DFT results

* Cs2GeCl5Br in I4mm, (100) surface, 3.7 Å film: HSE06 calculated minimum vertical band gap 3.649 eV
* Sr2SnS3 in C2/c: PBEsol calculated minimum vertical band gap 1.816 eV
* Cd3HgS2Se2(11-20) surface in R3m, 8.4 Å thin film: HSE12 calculated minimum vertical band gap 2.398 eV
* BeZnS2(11-20) surface in Cm, 3.6 Å thin film: HSE06 calculated minimum vertical band gap 4.893 eV
* KLiCu2Br4(001) surface in I222, 4.2 Å thin film: HSE12s calculated minimum vertical band gap 4.398 eV
* RbLiCdS2 in C2/m: r2SCAN calculated minimum vertical band gap 2.395 eV
* RbGeO6I(11-20) surface in P312, 7.6 Å thin film: HSE06 calculated minimum vertical band gap 2.836 eV
* Hf3N4 in C2/m, (001) surface, 10.8 Å film: HSEsol calculated minimum vertical band gap 2.954 eV [measured: bulk Hf3N4 (cubic (c-Hf3N4), I-43d): band gap 1.8 eV]